DFT results

We ran DFT-PBEsol on NbRhNi2 (space group P4/mmm) and found that its elastic Debye temperature is 490.2 K.
We ran DFT-PBEsol on Ba2AlNbO6 (barium aluminum niobate) (space group Fm-3m) and found that its elastic Debye temperature is 568.4 K.